Simulation summary

When the initial uptake of MoCl5 after the inhibitor butylphosphonic acid (100 Pa; a full layer wherever it stays) on bare Mo(110) versus amorphous SiO2 with 4.1 OH per nm² (precursor at 10 Pa) is calculated with transition-state theory on optB88-vdW//r²SCAN+rVV10 (no better than guessing on published processes) (remark: r2SCAN+rVV10 missed its lab check on sticking probabilities; first steps on ideal surfaces, not a film's selectivity; one patch of a glass that a learned potential made; the limits are for a further step that takes 1 s or no time; the slab has a lower form; this approach missed its lab check on selectivity; uptake on SiO2 is rough), the log10 uptake-rate ratio, Mo(110) over SiO2, at 250 °C (lower bound) is -36.5 and the upper estimate of log10 of the uptake rate on Mo(110) relative to SiO2 at 250 °C is 2.4.